DFT results

Ba₂SrV₃O₉ [P3̄m1] was studied in r²SCAN+D3(BJ), where its density of electronic states g(E) within roughly 0.4 eV on either side of the Fermi level equals 0.348 states/eV per atom, its electron spin polarization in an energy window around E_F equals 91.35 % and its largest single-site spin moment (m_max) equals 0.928 μB.